DFT results

At the optPBE-vdW level, cesium hexafluorouranate(V) in R3̄ shows a net magnetic moment μ of 0.1 Bohr magnetons per atom.

According to optB88-vdW, Y₂CoNi₄Ge₃ in P4̄m2 (remark: doubtful) has a net magnetic moment μ of 0.2 Bohr magnetons per atom.